[DFT-r2SCAN] SrRu2GeP [I4mm]: strontium electric field gradient (V_zz) = -6.46 ×10²¹ V/m², strontium electric field gradient (EFG) asymmetry parameter = 0.00, magnitude of the Sr quadrupole coupling constant = 47.7 MHz, highest-frequency Sr NQR line = 7.95 MHz, ruthenium electric field gradient (V_zz) = 5.13 ×10²¹ V/m², ruthenium electric field gradient (EFG) asymmetry parameter = 0.21
[DFT-r2SCAN] MgHfZr2C [P4/mmm]: average QTAIM atomic volume of Mg = 6.9 Å³, average QTAIM atomic volume of Hf = 25.8 Å³, average QTAIM atomic volume of Zr = 22.5 Å³, average QTAIM atomic volume of C = 17.8 Å³
[DFT-r2SCAN] Cr₄MnAl [P4/mmm]: ε_2 at 0.5 eV excluding the intraband (Drude) term = 29, ε_2 at 0.75 eV excluding the intraband (Drude) term = 19, ε_2 at 1 eV excluding the intraband (Drude) term = 18, ε_2 at 1.25 eV excluding the intraband (Drude) term = 20, ε_2 at 1.5 eV excluding the intraband (Drude) term = 24, ε_2 at 2 eV excluding the intraband (Drude) term = 19
[DFT-r2SCAN] Sc₂ZrS₃ [P6₃/mmc]: product of resistivity and electron mean free path along the least favourable axis = 39.1 ×10⁻¹⁶ Ω m²
[DFT-r2SCAN] Mg4Se3S [Pm-3m]: mean Bader effective charge Q_B of Mg = 1.70 e, mean Bader effective charge Q_B of Se = -1.69 e, mean Bader effective charge Q_B of S = -1.71 e
[DFT-r2SCAN] ordered Ta₀.₃₇₅Nb₀.₆₂₅ [P4/mmm] (remark: metallic, and in good metals electrons carry most of the heat): electronic thermal conductivity from the Wiedemann–Franz law at room temperature = 35 W/(m·K), K/μ = 4.47, longitudinal wave speed c_L = 4.54 km/s, shear wave velocity = 1.88 km/s, average sound speed v_avg = 2.13 km/s, Θ_D = 242 K, κ_L,min = 0.67 W/(m·K)
[r2SCAN+U+rVV10] MnRe₂O₈ [C2/m]: largest local spin moment inside an integration sphere = 4.20 Bohr magnetons
[DFT-r2SCAN] Ba₂ScO₃F [P4/nmm]: bandgap pressure coefficient α_P = 3.7 meV/GPa, computed dE_g/d ln V = -0.34 eV, computed volume deformation potential of the minimum direct band gap = 0.34 eV, bulk modulus under hydrostatic loading = 91.3 GPa
[r2SCAN+rVV10] K₂HAt [Pnma]: hydrogen electric field gradient (V_zz) = 0.034 ×10²¹ V/m², hydrogen electric field gradient (EFG) asymmetry parameter = 0.24, magnitude of the H quadrupole coupling constant = 0.0023 MHz, highest-frequency H NQR line = 0.0019 MHz, astatine electric field gradient (V_zz) = -5.38 ×10²¹ V/m², astatine electric field gradient (EFG) asymmetry parameter = 0.37
[DFT-HSE06] NbAsO₄ [P-1]: computed bandgap = 3.81 eV
[r2SCAN+rVV10 shifted to the HSE06 gap] C₁₂H₆O₄S₄ [P2₁/c]: static index of refraction (electronic only) = 2.16, optical dielectric constant = 4.65, 589 nm refractive index = 3.37, Δn(λ → ∞) = 0.585, birefringence Δn at 589 nm = 2.622, optical absorption edge at 1 μm⁻¹ (direct transitions only) = 1.95 eV
[DFT-r2SCAN] Rh₂CuGa [P4/mmm]: volume per atom = 13.1 A^3/atom